F on O's site in amorphous InGaZnO4 (cooled at 270 K/ps) (at an O site originally bonded to Ga at 1.87 Å, Zn at 2.03 Å, Zn at 2.05 Å, In at 2.26 Å) was studied in HISS (remark: a learned potential made the glass; not checked against measurements; one site in one model; includes a lasting rearrangement of the glass), where its trap depth Ec − Et (-1/+1) equals -0.07 eV.
Within HSE06 (relaxed in HSE06), the N_O defect in a-Ga-Zn-O (Ga/Zn = 1/1) (at an O site originally bonded to Ga at 1.89 Å, Zn at 1.94 Å, Zn at 1.97 Å, Zn at 2.05 Å, Fermi level at the conduction band minimum, against ½N2 and ½O2) (remark: a learned potential made the glass; not checked against measurements, and a related check on crystals missed; one site in one model) is found to have an energy of formation for charge state +1 of 6.17 eV, an energy of formation for charge state 0 of 4.75 eV and an energy of formation for charge state -1 of 3.10 eV.
Within r2SCAN+rVV10, an M-phase (P21/c) ZrO2 (100) film with 6 layers of metal ions and vacuum on both sides (at +1.5% biaxial strain, bare) (remark: not checked against measurements) is found to have an in-plane stress along the 5.31 Å cell edge in the bulk crystal at the same strain (tensile positive) of 6.24 GPa, an in-plane σ_bulk perpendicular to the 5.31 Å cell edge at the same strain (σ > 0 in tension) of 4.78 GPa, an absolute in-plane shear stress of the equally strained bulk along the 5.31 Å lattice vector of 0.01 GPa, a longitudinal surface stress along the 5.31 Å edge of the surface cell (negative if compressive) of -0.04 N/m, a surface stress in the in-plane direction orthogonal to the 5.31 Å edge of the surface cell (positive values tensile) of -0.34 N/m and a surface shear stress magnitude along the 5.31 Å cell vector of 0.00 N/m.
SiH2(NHtBu)2 adsorbed on 4H-SiC(0001), with one OH on each top Si atom (coverage 0.56 per nm², intact) was studied in ωB97M-V//r2SCAN+rVV10 (remark: not checked against measurements; an idealized termination), where its electronic adsorption energy ΔE_ads, exothermic negative equals -0.77 eV.
Within HISS + one-dimensional multiphonon theory with HSE06 coupling, a Mo_Ge center in alpha-germanium (net spin 2 μB at charge 0 and 1 μB at charge -1) (remark: the spin is unsure; other routes probably dominate; such values missed their lab check badly, and real capture can be far faster) is found to have an electron capture cross section by direct multiphonon emission at 300 K for the defect in charge state 0 of 2.5e-19 cm².
Within rev-vdW-DF2//r2SCAN+rVV10, m-HfO2(001) with 7.6 bridging OH nm⁻², after Br substitution of 0.9 OH nm⁻² (1.05 nm² cell) is found to have a vacuum-level shift ΔE_vac from the unmodified surface, with the slab-interior potential as reference of 0.23 eV.
Within CCSD(T)//ωB97X-D3(BJ), the unimolecular decomposition of SiHF2Cl(g) to SiHF2(g) and Cl(g) (remark: not checked against measurements) is found to have a dissociation energy at 0 K of 5.02 eV.
Within rev-vdW-DF2 on r2SCAN+rVV10 geometries, single Mn atom on free-standing graphene with a six-atom vacancy (one ring removed) whose 6 edge atoms are substituted by O (remark: not checked against measurements) is found to have a through-plane migration barrier across the sheet from the landing site of 1.07 eV.
Within BEEF-vdW on rescaled rev-vdW-DF2 geometries, a single molybdenum solute atom on a substitutional site 0.3 Å below the (10-11) surface of ruthenium (remark: the same calculation in rev-vdW-DF2 missed its lab check on pure metals) is found to have an E_sub (Mo replacing Ru, solid Mo and Ru as references) of -0.06 eV and an energy of segregation from the corresponding site 4.4 Å deep to this site (negative if favorable) of 0.22 eV.
Within LAK on r2SCAN geometries, a Zn atom (bonded to 4 O and 1 H; to 4 O without the defect; 1.77 Å from the defect) at interstitial H (charge -1; as H on metal; nearest metals Ga at 1.7 Å, Zn at 1.8 Å, Ga at 2.2 Å, Ga at 2.6 Å and In at 3.5 Å) in amorphous In-Ga-Zn-O (In:Ga:Zn = 1:3:6) (remark: such values missed their lab check; a learned potential made the glass; usually not the lowest form at this charge) is found to have a QCC C_Q for Zn-67 of 23.5 MHz.
Within PBEsol ΔSCF on HSE06 geometries, an O atom (bonded to 1 H at 0.97 Å, 1 Zn at 2.03 Å and 2 In at 2.12 to 2.33 Å; bonded to the added H; 5.4 Å into the amorphous InGaZnO4 from the interface) at Al on Ga's site with added H (charge +1; 6.1 Å into the amorphous InGaZnO4 from the interface) in a stack of bilayer of a-HfO2 on top of a-InGaZnO4 (remark: atoms' shifts narrowly missed their lab check; one small model of the interface) is found to have an O 1s core-level shift relative to the same atom in the defect-free structure of 2.37 eV, an initial-state contribution to the O 1s core-level shift relative to the same atom without the defect of 1.63 eV and a core-hole screening contribution to the O 1s shift with respect to the same atom in the absence of the defect of 0.74 eV.
Within r2SCAN+rVV10, one H2 molecule on free-standing monolayer h-BN with a four-atom hole (one N and its three neighbours) whose 6 rim atoms each carry one H (at the transition state for passing through) is found to have an out-of-plane distance of the mass center from the middle plane of the sheet of 0.00 Å, an in-plane separation between the molecular center of mass (COM) and the center of the defect of 0.15 Å, an acute angle between the molecule's axis and the sheet's normal of 51 degrees, a molecular Bader charge of 0.00 e, a shortest distance from the molecule's H to the sheet's H of 1.72 Å and a H-H bond length in the molecule of 0.737 Å.
Within r2SCAN+rVV10, the reaction Al (adatom) + Si (top layer) → Al (top layer) + Si (adatom) (incorporation of an adatom) on clean Si(001)-2×1 at an in-plane strain of −3.0% (2.22 nm² cell) (remark: not checked against measurements; includes a rearrangement of the surface) is found to have a ΔE_inc (negative if favourable) of -0.07 eV.
Within PBEsol, O on P's site in zinc-blende AlP (F-43m) (charge -1, O relaxed off the site) is found to have a length of each of the 2 shortest O–Al contacts, counting neighbors of O and of its unrelaxed position of 1.84 Å, a k_stretch(O–Al) for the 2 nearest Al neighbouring O or its starting site of 7.8 eV/Å², an interatomic distance from O to its 3rd nearest Al among the neighbours of O and of its original site of 1.98 Å, an O–Al bond-stretching force constant (3rd closest Al atom among the neighbours of O and of its original site) of 1.8 eV/Å², a distance r(O–Al) to the 4th nearest Al (counting atoms neighbouring O or its site before relaxation) of 3.01 Å and a stretching constant k(O–Al) for the 4th nearest Al among atoms neighboring O or its starting site of 0.6 eV/Å².
Within r2SCAN + Landauer transport, the fcc Rh(111) / 4 atomic planes of fcc Ir(111) / fcc Rh(111) junction (listed from the bottom up, strained by up to 0.8%, close-packed rows parallel, the two leads aligned) (remark: this method missed its lab check on sharp joins of pure metals; an idealized interface; it has moments that may be an artifact; a lower structure may exist) is found to have an AR of 0.0844 fΩ m², a mean reflection coefficient for electrons of 15.7 % and a Landauer–Büttiker conductance per unit area of 1.856 ×10¹⁵ S/m².
Within r2SCAN+rVV10, Na/Al co-substituted wurtzite ZnO with cation-site fractions of 16.7% Na and 16.7% Al (stress-free, one quasi-random Zn32Na8Al8O48 cell) (remark: not checked against measurements) is found to have a lattice constant a of 3.255 Å and a c of 5.173 Å.
Within transition-state theory on optB88-vdW//r2SCAN+rVV10, MoCl5 adsorbed on a full inhibitor layer of butanal (bound by butanal → C4H7O* + ½ H2; 5.6 per nm²) on pristine TiN(100) (1.78 nm² cell) (remark: not checked against measurements; each molecule is taken to wait as the bound ion; the adsorbed precursor is ionized, so this holds only at about one per cell; with estimated vibrations) is found to have an activation energy of non-dissociative desorption at 400 °C (Arrhenius) of 1.27 eV, a decadic logarithm of the molecular desorption rate constant in s⁻¹ at 250 °C of 4.5, a decadic logarithm of the molecular desorption rate constant in s⁻¹ at 400 °C of 7.3 and a decadic logarithm of the molecular desorption rate constant in s⁻¹ at 550 °C of 9.0.
Within PBEsol, anatase-phase TiO2 with 2 In substituted for Ti and 1 O atom removed in a cell of 16 formula units (lowest arrangement found, stress-free, space group Pm, the ideal anatase cell's axes a ≤ b) (remark: the same calculation in PBEsol on the r2SCAN+rVV10 structure missed its lab check) is found to have an electronic contribution to the permittivity along a of 6.40, an electronic dielectric constant ε∞ along b of 5.97 and a high-frequency dielectric constant along c of 5.84.
Within r2SCAN+rVV10, the reaction SiCl2(g) → SiCl2* (addition to dangling bonds; the Si atom bridges the two sites) at two neighbouring rebonded atoms at a step's foot (bare Si and bare Si) on Si(001)-(2×1):H surface with SB steps of the rebonded type, bare only at the reaction site (4.73 nm² cell) is found to have a length after reaction of the shorter of the two Si-Si bonds formed of 2.40 Å and a bond length r(Si–Si) in the reaction product (longer of two bonds created) of 2.40 Å.
Within r2SCAN-D4//ωB97X-D3(BJ), the gas-phase dissociative ionization e⁻ + AsH2(NMe2) → AsH2⁺ + NMe2 + 2 e⁻ (remark: not checked against measurements) is found to have a reaction threshold energy from thermochemistry at 0 K of 11.69 eV.
Reacted atomic S (turned into HOS (with OH from the slab, on Si)) on α-cristobalite SiO2(101) slab with single (Q3) silanols at a coverage of 4.9 nm⁻² (coverage 0.61 per nm²) was studied in r2SCAN on r2SCAN+rVV10 geometries (remark: other products may be lower), where its adsorbate-induced vacuum level shift relative to the adsorbate-free surface equals 0.10 eV.
Within r2SCAN + transition-state theory with a kT/h prefactor, an O vacancy near the interface of orthorhombic Hf0.5Zr0.5O2(100) on amorphous SiO2 (0.7 Å into the orthorhombic Hf0.5Zr0.5O2 from interface 1, total charge +1, reaction: H in the O vacancy → the vacancy + H on a nearby anion) (remark: one path at one site in one model; not checked against measurements) is found to have a log10 of the ZPE-corrected forward rate constant in s⁻¹ at 125 °C of -26.2, a log10 of the ZPE-corrected forward rate constant in s⁻¹ at 400 °C of -10.0, a common logarithm of the zero-point-corrected back-reaction rate in s⁻¹ at 125 °C of 8.6 and a common logarithm of the zero-point-corrected back-reaction rate in s⁻¹ at 400 °C of 10.6.
P42/nmc tetragonal Hf0.5Zr0.5O2 containing 6.25% germanium on the metal sites (clamped to the polar phase's (111) plane at -2% biaxial strain, in its own lowest orientation, one quasi-random Hf15Zr15Ge2O64 cell) was studied in r2SCAN+rVV10 (remark: not checked against measurements; the tetragonal cell is distorted, and is tetragonal only on average), where its one third of the trace of the optical dielectric tensor equals 4.83.
Within PBEsol, the Mo(110)/Mo2O5/Mo(110) heterostructure with bcc Mo and a melt-and-quench Mo2O5 layer of about 7 Å (the lowest in energy of 3 small samples, listed from the bottom up, close-packed rows parallel) (remark: the same calculation in r2SCAN missed its lab check; a learned potential made the glass; the film has reacted with the leads) is found to have a lowest unrelaxed work of separation among the cuts of 2.71 J/m^2, a relaxed W_sep at the weakest rigid cut of 1.39 J/m^2, an unrelaxed separation work between the underlying Mo and the Mo2O5 of 9.06 J/m^2 and a rigid work of separation between the Mo2O5 and the upper Mo of 6.92 J/m^2.
An O vacancy (charge +1) in amorphous In-Zn mixed oxide with a molar In-to-Zn ratio of 1:5 was studied in r2SCAN (remark: not checked against measurements; a learned potential made the glass; such forms are almost never the stable ones; most sites may ionize in a larger cell), where its square root of the second central moment of the full In, Ga and H EPR hyperfine pattern (mean over 11 sites) equals 108.1 mT, its second-moment width √M2 of the whole EPR spectrum from In, Ga and H hyperfine couplings (lowest of 11 sites) equals 3.1 mT, its second-moment width √M2 of the whole EPR spectrum from In, Ga and H hyperfine couplings (highest of 11 sites) equals 391.9 mT and its 1σ spread over 11 sites in the rms width of the full EPR spectrum due to In, Ga and H hyperfine splittings equals 131.3 mT.
gaseous ZrCp2Me2⁺ (doublet, cation of: bis(cyclopentadienyl)dimethylzirconium) was studied in ωB97X-D3(BJ), where its Hirshfeld spin population on each cyclopentadienyl ligand equals 0.02, its lowest Hirshfeld ligand spin population ρs(CH3) equals 0.00 and its Hirshfeld spin pop. per CH3 ligand (max) equals 0.82.
Within PBEsol, the band of the scissor of NH2 bonded to two Si (one mode per cell) at the reacting site after the step N-H* + MoF6 → N-MoF5* + HF on β-Si3N4(0001) functionalized with NH2 at 6.0/nm² and NH at 6.0/nm² (1.5 nm² cell) (remark: such values missed their lab check in r2SCAN+rVV10; the product may have lower forms) is found to have a wave number (harmonic) of 1530 cm-1.
Within a collision-limit estimate on CCSD(T)//PBE0-D3(BJ), the gas-phase reaction SiCl3(hfac) → SiCl3 + hfac (hfac: hexafluoroacetylacetonato) (remark: not checked against measurements) is found to have a log10(k∞,max/s⁻¹) at 200 °C of -25.4, a log10(k∞,max/s⁻¹) at 300 °C of -17.3 and a log10(k∞,max/s⁻¹) at 400 °C of -11.6.
TiO2 in the rutile structure with Ga on 1 of the Ti sites and H on 1 of the interstitial sites in 16 formula units (lowest arrangement found, stress-free, space group P1, the ideal rutile cell's axes a ≤ b) was studied in LDA (remark: not checked against measurements; the rutile cell can't hold a distortion that may lower it), where its a equals 4.511 Å, its lattice parameter b equals 4.603 Å, its lattice constant c equals 2.923 Å, its cell volume per formula unit equals 30.35 Å³ and its largest departure of a unit-cell angle from 90° equals 0.4 degrees.
Within transition-state theory on r2SCAN+rVV10, MoF6 adsorbed on a full inhibitor layer of acetic acid (bound by AcOH → C2H3O2* + ½ H2; 7.4 per nm²), less one molecule per cell, on bare W(110) (1.48 nm² cell, gas at 10 Pa) (remark: not checked against measurements; each molecule is taken to wait as the bound ion; the adsorbed precursor is ionized, so this holds only at about one per cell; with estimated vibrations) is found to have a log10(θ) at adsorption-desorption equilibrium for the intact molecule, 400 °C, reactions ignored of 0.0.
Within LC-ωPBE-D3(BJ)/SMD//B3LYP-D4 with no outer waters, the aqueous conversion of [Sn(C2H6O7P2)(OH)2(H2O)2] (octahedral, singlet, ligand bound by 2 phosphoryl O, protonated at alcohol O and phosphoryl O ×2) to [Sn(C2H7O7P2)(OH)3(H2O)2] (octahedral, singlet, ligand bound by 1 phosphoryl O, protonated at alcohol O and phosphoryl O ×3) (balanced by liquid water; ligand, in any protonation state: 1-hydroxyethane-1,1-diphosphonate) (remark: not checked against measurements) is found to have a ΔG° at 25 °C of 31.0 kJ mol⁻¹.
Within transition-state theory on optB88-vdW//r2SCAN+rVV10, the reaction Hf(NEtMe)4 → Hf(NEtMe)3* + NEtMe* (with further changes of bonds; Hf(NEtMe)4 = tetrakis(ethylmethylamido)hafnium) on bare C54-phase TiSi2(001) (1.57 nm² cell, gas at 10 Pa) (remark: r2SCAN+rVV10 missed its lab check on sticking probabilities; includes a rearrangement of the surface; its electronic state is in doubt; other bonds change too; the product can fall back, so it assumes a further step that takes 1 s; the saddle may be that of another motion; the slab has a lower form) is found to have a log10 of the site-normalized net reaction rate in s⁻¹ at 150 °C, with competing channels neglected of -2.1, a log10 of the site-normalized net reaction rate in s⁻¹ at 250 °C, with competing channels neglected of -1.5, a log10 of the site-normalized net reaction rate in s⁻¹ at 350 °C, with competing channels neglected of -1.1 and a log10 of the site-normalized net reaction rate in s⁻¹ at 450 °C, with competing channels neglected of -0.9.